{"compound": "an O vacancy near the interface of SiO2 on Si0.5Ge0.5(001) strained to Si", "system": "0.9 Å into the Si0.5Ge0.5 from interface 1, total charge 0, reaction: Si-Si + H2 → Si-H + H-Si", "method": "r2SCAN+rVV10", "remark": "one path at one site in one model; not checked against measurements", "reverse activation energy [eV]": 2.03}
{"compound": "Si(100)-(2×1), with one H on each dimer atom", "system": "etch step F2(g) → 2 F (together on a further Si), with the surface's Si-Si and Si-H parted (the first reaction of F2 near the Si-Si dimer bond of (*Si)2(*SiH)SiF), 1.18 nm² cell", "method": "r2SCAN+rVV10", "remark": "this method missed its lab check on barriers; another bond may react more easily; other bonds change too; the saddle may be that of another motion", "reverse activation energy [eV]": 7.39}
{"compound": "AlN(10-10) with all top-layer Al and N atoms singly terminated by NH₂ and H, respectively", "system": "etch step *Al + *NH2 + HF(g) → *Al-F + NH3(g) (HF turning NH2 into NH3), 0.93 nm² surface cell", "method": "rev-vdW-DF2//r2SCAN+rVV10", "remark": "not checked against measurements; a higher saddle may lie on the way; the saddle covers only a later part of the step; the saddle covers only part of the step", "reverse barrier from the adsorbed products [eV]": 1.25}
{"compound": "intact Ga–O bond near the amorphous Al₂O₃/amorphous InGaZn₄O₇ interface", "system": "0.3 Å into the amorphous InGaZn4O7 from interface 1, total charge 0, reaction: Ga-O + H2 → Ga-H + H-O", "method": "HISS", "remark": "one path at one site in one model; an end point may not be fully relaxed; the products have a lower arrangement; not checked against measurements", "reverse activation energy [eV]": 0.40, "energy of the final state relative to the initial state [eV]": 0.74}
{"compound": "Si dangling bond (backed by two Si and one O) near the interface of SiO2 on Si(001) (model 3)", "system": "0.7 Å into the Si from interface 2, total charge +1, reaction: Si-H → bare Si + H in a nearby bond", "method": "HISS", "remark": "one path at one site in one model; the same calculation in HSE06 missed its lab check", "reverse activation energy [eV]": 0.86}
{"compound": "clean In₂O₃(111) surface of the bixbyite phase", "system": "ligand transfer O* + SF4 → O-SF3* + F*, which hands F to a top In atom (originally bonded to 5 O), 1.78 nm² surface cell", "method": "rev-vdW-DF2//r2SCAN+rVV10", "remark": "not checked against measurements; a lower path may exist; other bonds change too; the ligand ends on another atom", "reverse activation energy [eV]": 1.63}
{"compound": "otherwise H-covered 4H-SiC(0001) with bilayer steps", "system": "reaction CH3* + H* → CH4(g) (recombinative desorption) at two neighbouring atoms of a step's edge (C-CH3 and C-H), 2.62 nm² cell", "method": "RPBE//r2SCAN+rVV10", "remark": "r2SCAN+rVV10 missed its lab check on barriers; a higher saddle may lie on the way; a spin crossing wasn't calculated; its electronic state is in doubt; the saddle covers only part of the step", "reverse barrier from the adsorbed products [eV]": 0.87}
{"compound": "H-Ge(100) surface (2×1, 1 H on each dimer atom)", "system": "etch step (*Ge)GeF3 + H2O(g) → *GeH + GeF3(OH)(g) (H2O breaking the last Ge-Ge back bond; once the site has reacted with 2 HF), 1.28 nm² surface cell", "method": "HSE06-D3(BJ)//r2SCAN+rVV10", "remark": "r2SCAN+rVV10 missed its lab check on barriers; may include the relief of strain in an etched pit", "reverse barrier from the adsorbed products [eV]": 1.84}
{"compound": "Si dangling bond (back-bonded to two Ge and one O) near the HfO₂/SiO₂/Si₀.₇₅Ge₀.₂₅(001) interface with Si₀.₇₅Ge₀.₂₅ strained to Si", "system": "0.4 Å into the Si0.75Ge0.25 from interface 4, the lower (001) face of Si0.75Ge0.25 against SiO2, total charge 0, reaction: Si-H + H′2 → Si-H′ + HH′", "method": "HSE06 hybrid DFT", "remark": "one path at one site in one model; this method missed its lab check", "reverse activation energy [eV]": 2.34}
{"compound": "Si dangling bond with two Si and one O back bonds near the interface of Si(001) with a HfO₂/SiO₂ stack", "system": "0.5 Å into the Si from interface 4, the lower (001) face of Si against SiO2, total charge +1, reaction: Si-F → bare Si + F in a nearby bond", "method": "HSE06 hybrid DFT", "remark": "one path at one site in one model; not checked against measurements", "reverse activation energy [eV]": 1.16}
{"compound": "Ga dangling bond with two As and one O back-bond near the Al₂O₃/Ga-terminated GaAs(001) interface", "system": "0.8 Å into the GaAs from interface 1, the upper cation-terminated (001) face of GaAs against Al2O3, total charge +1, reaction: Ga-H → bare Ga + H in a nearby bond", "method": "r2SCAN meta-GGA", "remark": "one path at one site in one model; the bonds that change differ from those named; the products have a lower arrangement; not checked against measurements", "reverse activation energy [eV]": 0.18}
{"compound": "threefold-coordinated Si atom bonded to two N and one O, close to the Si₄O₅N₂/Si(001) interface", "system": "4.1 Å into the amorphous Si4O5N2 from interface 1, total charge 0, reaction: Si-Cl + H2O → Si-OH + HCl", "method": "r2SCAN meta-GGA", "remark": "one path at one site in one model; an end point may not be fully relaxed; not checked against measurements", "reverse activation energy [eV]": 0.79}
{"compound": "hydroxylated monoclinic HfO2(-111), with 2.3 terminal OH, 2.3 bridging OH and 2.3 H2O per nm²", "system": "etch step *Hf + *OH + HF(g) + NH3(g) → *Hf-F + H2O(g) + NH3(g) (HF turning OH into H2O, with NH3 as the proton's relay), 1.31 nm² cell", "method": "r2SCAN+rVV10", "remark": "not checked against measurements; a higher saddle may lie on the way; the product is barely a minimum; the saddle covers only a later part of the step; the saddle covers only part of the step", "reverse barrier from the adsorbed products [eV]": 0.01}
{"compound": "a Si dangling bond (backed by three Si) near the interface of SiO2 on Si0.75Ge0.25(001) strained to Si", "system": "0.8 Å into the Si0.75Ge0.25 from interface 2, total charge -1, reaction: Si-H + H in a bond of the channel → bare Si + H2", "method": "HISS", "remark": "one path at one site in one model; the bonds that change differ from those named; the products have a lower arrangement; the same calculation in HSE06 missed its lab check", "reverse activation energy [eV]": 0.62}
{"compound": "α-cristobalite SiO₂(101) with a single-silanol density of 4.9 × 10^14 cm⁻²", "system": "etch step (*NH)2(*O)SiF + H(g) → (*NH)(*O)SiHF + *NH• (H• breaking the Si-N back bond, from the Si side; NH in place of two of the site's O neighbours), 1.63 nm² surface cell", "method": "RPBE//r2SCAN+rVV10", "remark": "r2SCAN+rVV10 missed its lab check on barriers; semilocal DFT tends to lower or remove radicals' barriers; the product is barely a minimum", "reverse activation energy [eV]": 0.01}
{"compound": "As_2O≡Ga• near Al₂O₃ on cation-terminated In₀.₅Ga₀.₅As(001)", "system": "0.5 Å into the In0.5Ga0.5As from interface 2, the lower cation-terminated (001) face of In0.5Ga0.5As against Al2O3, total charge 0, reaction: Ga• + H2O → Ga-OH + H", "method": "r2SCAN meta-GGA", "remark": "one path at one site in one model; the released atom ends up bonded, not free; the products have a lower arrangement; not checked against measurements", "reverse activation energy [eV]": 0.25}
{"compound": "an O vacancy near the interface of amorphous HfO2 on amorphous In3GaZn2O8", "system": "1.2 Å into the amorphous In3GaZn2O8 from interface 1, total charge +2, reaction: H in the O vacancy + H on a nearby anion → the vacancy + H2", "method": "HISS", "remark": "one path at one site in one model; the H2 is bound to the site; the end is hardly a minimum; not checked against measurements", "reverse activation energy [eV]": 0.04, "energy of the final state relative to the initial state [eV]": 2.70}
{"compound": "(01-12) surface of InF₃", "system": "ligand transfer F* + AlCl(CH3)2 → Cl* + AlF(CH3)2, which hands Cl to a top In atom (originally bonded to 6 F), 1.17 nm² surface cell", "method": "ωB97M-V//r2SCAN+rVV10", "remark": "r2SCAN+rVV10 missed its lab check on barriers; a higher saddle may lie on the way; a lower path may exist; other bonds change too; the barrier may be largely the molecule's release from another site; the saddle may be that of another motion", "reverse barrier from the adsorbed products [eV]": 1.67, "E_a,overall (largest rise from any state to a later one, incl. desorption) [eV]": 2.66}
{"compound": "Si₀.₅Ge₀.₅(100) 2×1 with a single Cl bonded to each dimer atom", "system": "etch step (*Si)SiCl3 + H(g) → *Si• + SiHCl3(g) (H• breaking the last Si-Si back bond; once the site has reacted with 2 Cl2), 1.22 nm² surface cell", "method": "r2SCAN+rVV10", "remark": "this method missed its lab check on barriers; includes the strain of a crowded layer; one random arrangement of the alloy; other bonds change too; semilocal DFT tends to lower or remove radicals' barriers; the saddle covers only part of the step", "reverse barrier from the adsorbed products [eV]": 4.05}
{"compound": "Si dangling bond (backed by two O and one Ge) near the interface of SiO2 on Ge(001)", "system": "1.1 Å into the amorphous SiO2 from interface 2, total charge +1, reaction: Si-H + H on an anion → bare Si + H2", "method": "HSE06 hybrid DFT", "remark": "one path at one site in one model; the bonds that change differ from those named; this method missed its lab check", "reverse activation energy [eV]": 1.24}
{"compound": "amorphous InGaZnO₄ with 6.9 OH groups per square nanometer", "system": "reaction O-H* + O-Sn(NMe2)3* → (O)2Sn(NMe2)2* + HNMe2 (later ligand exchange; following O-H* + Sn(NMe2)4 → O-Sn(NMe2)3* + HNMe2; the grafted Sn is bonded to two O of the surface), 1.16 nm² surface cell", "method": "HSE06-D3(BJ)//r2SCAN+rVV10", "remark": "r2SCAN+rVV10 missed its lab check on barriers; one patch of a glass that a learned potential made; other bonds change too", "reverse barrier from the adsorbed products [eV]": 0.09, "E_a,overall incl. desorption (largest energy increase from any state to a later one) [eV]": 2.58}
{"compound": "defect-free O site near the all-amorphous interface of SiO₂ on InGaZnO₄, atomistic model 2", "system": "0.5 Å into the amorphous InGaZnO4 from interface 1, total charge +1, reaction: O-H → H on another O, sought towards the channel's middle", "method": "HSE06 hybrid DFT", "remark": "one path at one site in one model; an end point may not be fully relaxed; may include a change elsewhere in the stack; not checked against measurements", "reverse activation energy [eV]": 0.45}
{"compound": "interfacial Si dangling bond with two Si and one Ge neighbours at HfO₂/SiO₂ on Si₀.₅Ge₀.₅(001) coherently strained to Si", "system": "0.6 Å into the Si0.5Ge0.5 from interface 4, the lower (001) face of Si0.5Ge0.5 against SiO2, total charge 0, reaction: Si• + H2 → Si-H + H", "method": "LC-ωPBE", "remark": "one path at one site in one model; the released atom ends up bonded, not free; more than one step, with one saddle converged; the products have a lower arrangement; the same calculation in HSE06 missed its lab check", "reverse activation energy [eV]": 0.69}
{"compound": "V_O near the a-HfO₂/a-InGa₃Zn₂O₈ interface", "system": "0.7 Å into the amorphous InGa3Zn2O8 from interface 1, total charge +2, reaction: H in the O vacancy + H on a nearby anion → the vacancy + H2", "method": "r2SCAN meta-GGA", "remark": "one path at one site in one model; the H2 is bound to the site; the end is hardly a minimum; not checked against measurements", "reverse activation energy [eV]": 0.01}
{"compound": "intact Si–O bond near the amorphous HfO₂/amorphous SiO₂ interface", "system": "1.3 Å into the amorphous SiO2 from interface 1, total charge 0, reaction: Si-O + H2 → Si-H + H-O", "method": "r2SCAN meta-GGA", "remark": "one path at one site in one model; the products have a lower arrangement; not checked against measurements", "reverse activation energy [eV]": 0.94, "energy of the final state relative to the initial state [eV]": 3.02}
{"compound": "V_O near the a-Al₂O₃/a-InGaZnO₄ interface", "system": "1.6 Å into the amorphous InGaZnO4 from interface 2, total charge +1, reaction: H in the O vacancy → the vacancy + H on a nearby anion", "method": "r2SCAN meta-GGA", "remark": "one path at one site in one model; the products have a lower arrangement; not checked against measurements", "reverse activation energy [eV]": 0.83, "energy of the final state relative to the initial state [eV]": 0.66}
{"compound": "Au(111) with 7.7 F per nm² on its terrace", "system": "etch step *AuF + *F → AuF2(g) (the Au is an adatom, and takes F from the terrace), 1.16 nm² cell", "method": "RPBE//r2SCAN+rVV10", "remark": "not checked against measurements", "reverse barrier from the adsorbed products [eV]": 1.06}
{"compound": "an O vacancy near the interface of amorphous Al2O3 on amorphous InGa3Zn2O8", "system": "2.0 Å into the amorphous Al2O3 from interface 1, total charge +1, reaction: H in the O vacancy → the vacancy + H on a nearby anion", "method": "HSE06 hybrid DFT", "remark": "one path at one site in one model; the products have a lower arrangement; not checked against measurements", "reverse activation energy [eV]": 0.95, "energy of the final state relative to the initial state [eV]": 1.44}
{"compound": "dangling bond of Si3≡Si• type near the Si(001)/Al₂O₃ interface", "system": "0.5 Å into the Si from interface 2, the lower (001) face of Si against Al2O3, total charge 0, reaction: Si• + HF → Si-F + H", "method": "HISS", "remark": "one path at one site in one model; the released atom ends up bonded, not free; an end point may not be fully relaxed; more than one step, with one saddle converged; the path dips below its end; the products have a lower arrangement; not checked against measurements", "reverse activation energy [eV]": 0.73}
{"compound": "fluorinated anatase TiO2(101), with 5.2 terminal F and 5.2 bridging F per nm²", "system": "etch step *TiF2 + *O + HF(g) + H2O(g) → *TiF2-F + *O-H + H2O(g) (HF splitting its H-F bond over TiF2 and O, with H2O as the proton's relay), 1.16 nm² surface cell", "method": "rev-vdW-DF2//r2SCAN+rVV10", "remark": "not checked against measurements; a higher saddle may lie on the way; the product is barely a minimum; the saddle covers only a later part of the step; the saddle covers only part of the step", "reverse barrier from the adsorbed products [eV]": 0.04}
{"compound": "a regular O atom near the interface of amorphous Al2O3 on amorphous In3GaZn2O8", "system": "6.8 Å into the amorphous In3GaZn2O8 from interface 1, total charge +1, reaction: O-H → H on another O, sought towards the channel's middle", "method": "HSE06 hybrid DFT", "remark": "one path at one site in one model; the products have a lower arrangement; not checked against measurements", "reverse activation energy [eV]": 0.14}
{"compound": "C3≡Si• dangling bond near the Al₂O₃/4H-SiC(0001) interface", "system": "0.8 Å into the 4H-SiC from interface 1, the Si face, (0001), of 4H-SiC against Al2O3, total charge 0, reaction: Si• + H2O → Si-OH + H", "method": "r2SCAN meta-GGA", "remark": "one path at one site in one model; an end point may not be fully relaxed; the path dips below its end; more than one step, with one saddle converged; not checked against measurements", "reverse activation energy [eV]": 0.74}